HSE06 predicts that La-site W (W_La) in A-type La₂O₃ has a minimum W–O interatomic distance in charge state -1 of 1.97 Å, an off-centre displacement of the W atom at charge -1 of 1.06 Å, a minimum W–O interatomic distance in charge state -2 of 1.90 Å, an off-centre displacement of the W atom at charge -2 of 0.60 Å, a minimum W–O interatomic distance in charge state -3 of 1.94 Å and an off-centre displacement of the W atom at charge -3 of 0.63 Å.
DD-RSH-CAM gives an interstitial W atom (Wᵢ) in m-ZrO₂ a minimum W–O interatomic distance in charge state +6 of 1.85 Å, a minimum W–O interatomic distance in charge state +5 of 1.89 Å, a minimum W–O interatomic distance in charge state +3 of 2.04 Å, a minimum W–O interatomic distance in charge state +2 of 2.06 Å, a minimum W–O interatomic distance in charge state +1 of 2.10 Å and a minimum W–O interatomic distance in charge state 0 of 2.10 Å.
r2SCAN predicts that Al-site W (W_Al) in sapphire (Al₂O₃) (remark: this charge state isn't settled) has a minimum W–O interatomic distance in charge state -2 of 2.11 Å, an off-centre displacement of the W atom at charge -2 of 0.11 Å, a minimum W–O interatomic distance in charge state -4 of 2.08 Å and an off-centre displacement of the W atom at charge -4 of 0.36 Å.
DD-RSH-CAM gives Pb-site W (W_Pb) in ordered PbZr₀.₅Ti₀.₅O₃ (space group #160) (lattice site of multiplicity 3 and Wyckoff letter a, bonded to 9 O, bond lengths averaging 2.77 Å) a minimum W–O interatomic distance in charge state +4 of 1.68 Å, an off-centre displacement of the W atom at charge +4 of 1.08 Å, a minimum W–O interatomic distance in charge state +3 of 1.74 Å, an off-centre displacement of the W atom at charge +3 of 0.99 Å, a minimum W–O interatomic distance in charge state +2 of 1.96 Å and an off-centre displacement of the W atom at charge +2 of 0.83 Å.
r2SCAN predicts that Y-site W (W_Y) in YAG (Y₃Al₅O₁₂) (space group #230) has a minimum W–O interatomic distance in charge state +3 of 2.04 Å, an off-centre displacement of the W atom at charge +3 of 0.01 Å, a minimum W–O interatomic distance in charge state 0 of 2.24 Å, an off-centre displacement of the W atom at charge 0 of 0.00 Å, a minimum W–O interatomic distance in charge state -1 of 2.26 Å and an off-centre displacement of the W atom at charge -1 of 0.18 Å.
HSE06 predicts that interstitial W in ferroelectric LiTaO3 (space group R3c) (remark: the guest may have taken a host atom's site) has a minimum W–O interatomic distance in charge state +6 of 1.83 Å, a minimum W–O interatomic distance in charge state +5 of 1.84 Å, a minimum W–O interatomic distance in charge state +4 of 1.96 Å, a minimum W–O interatomic distance in charge state +3 of 2.08 Å and a minimum W–O interatomic distance in charge state +2 of 2.11 Å.
r2SCAN predicts that W on Ba's site in tetragonal BaTiO3 (space group P4mm) (remark: the perfect host is probably unstable at 0 K) has a minimum W–O interatomic distance in charge state +4 of 1.84 Å, an off-centre displacement of the W atom at charge +4 of 1.02 Å, a minimum W–O interatomic distance in charge state +3 of 1.82 Å, an off-centre displacement of the W atom at charge +3 of 1.04 Å, a minimum W–O interatomic distance in charge state +2 of 1.98 Å and an off-centre displacement of the W atom at charge +2 of 0.98 Å.
HSE06 predicts that Ti-site W (W_Ti) in rutile TiO₂ has a minimum W–O interatomic distance in charge state +2 of 1.89 Å, an off-centre displacement of the W atom at charge +2 of 0.01 Å, a minimum W–O interatomic distance in charge state +1 of 1.91 Å, an off-centre displacement of the W atom at charge +1 of 0.01 Å, a minimum W–O interatomic distance in charge state 0 of 1.90 Å and an off-centre displacement of the W atom at charge 0 of 0.00 Å.
r2SCAN predicts that interstitial W in wurtzite BeO (space group P63mc) (remark: this charge state isn't settled) has a minimum W–O interatomic distance in charge state +6 of 1.84 Å, a minimum W–O interatomic distance in charge state +5 of 1.81 Å, a minimum W–O interatomic distance in charge state +4 of 1.93 Å, a minimum W–O interatomic distance in charge state +3 of 1.99 Å, a minimum W–O interatomic distance in charge state +2 of 2.04 Å and a minimum W–O interatomic distance in charge state +1 of 2.08 Å.